First-principles data

Within optB86b-vdW, hexagonal ZrPd2Sn (space group #194) is found to have an average volume per atom of 18.5 Å^3/atom. Within evGW@r2SCAN, CaZnTeO5 (space group C2/c) is found to have a calculated bandgap of 5.25 eV. W2AlNi (space group Pmm2) was studied in r2SCAN+rVV10, where its calculated bandgap equals 0.00 eV. trigonal InSiS3 (space group #162) was studied in rVV10, where its average volume per atom equals 22.4 Å^3/atom.